Simulation summary

In₄Ga₂As₃PSb₂ (space group P1, No. 1) by r2SCAN+D3(BJ) -> ΔE_mix vs. Cm In₂GaAs₂Sb and Cm In₂GaP₂Sb -1.402 meV per atom